tetradymite-type Sb2SeTe2 (R-3m), sheet, 1 layer by PW91 => ionization potential 4.93 eV